Calculations on C14 TiZn2 (space group P63/mmc) with r2SCAN, from the optical spectrum yield an intraband plasma frequency of 3.55 eV.
With r2SCAN, from the optical spectrum, we obtain for monoclinic PtSr2As2 (space group C2/m, #12) an intraband plasma frequency of 2.59 eV.
With r2SCAN, from the optical spectrum, we obtain for rhombohedral Sc8C3OS4 (space group R-3m, #166) an intraband plasma frequency of 3.74 eV.
With r2SCAN, from the optical spectrum, we obtain for Hf2Ni2P3 (space group C2/m) an intraband plasma frequency of 2.65 eV.
Calculations on tetragonal GaZn2Nb (space group P4/mmm, #123) with r2SCAN+rVV10, from the optical spectrum yield an intraband plasma frequency of 5.04 eV.
With r2SCAN, from the optical spectrum, we obtain for Fe8Al (space group I4/mmm) an intraband plasma frequency of 5.47 eV.
With r2SCAN, from the optical spectrum, we obtain for Sc6Sn2O (space group P-3m1) an intraband plasma frequency of 2.34 eV.
With r2SCAN, from the optical spectrum, we obtain for orthorhombic Y2B3C2 (space group Cmmm, #65) an intraband plasma frequency of 4.73 eV.